First-principles data

[r2SCAN+D4] Al5 As4 Ga3 P4 (Cm) (remark: doubtful): mean electronic relative permittivity = 11.17, long-wavelength refractive index (mean over directions) = 3.342
[r²SCAN] Rb2SnBr5Cl (I4mm): mean electronic relative permittivity = 3.124, long-wavelength refractive index (mean over directions) = 1.768
[GGA-PBEsol] Al1 Ga1 In1 N4 Sc1 (Pm): mean electronic relative permittivity = 6.284, long-wavelength refractive index (mean over directions) = 2.507
[r2SCAN+D3(BJ)] RbVN2 (Fd-3m) (remark: doubtful): mean electronic relative permittivity = 12.30, long-wavelength refractive index (mean over directions) = 3.507
[GGA-PBEsol] GaSiGe2C3N (Pm): mean electronic relative permittivity = 7.292, long-wavelength refractive index (mean over directions) = 2.700
[GGA-PBEsol] Be2 Se1 Te3 Zn2 (Pm): mean electronic relative permittivity = 7.870, long-wavelength refractive index (mean over directions) = 2.805
[GGA-PBEsol] Al1 Li1 Se2 (I-42d): mean electronic relative permittivity = 5.111, long-wavelength refractive index (mean over directions) = 2.261, birefringence (extraordinary less ordinary index) = 0.051
[GGA-PBEsol] Cl1 I3 In2 Rb1 Tl1 (Pm): mean electronic relative permittivity = 5.271, long-wavelength refractive index (mean over directions) = 2.296